DFT-r2SCAN predicts that Mn diffusion along the Σ5 (210)[001] symmetric tilt grain boundary in fcc Rh (remark: this method missed its lab check) has an E_seg relative to the most stable bulk Rh site (negative = bound) of -0.08 eV.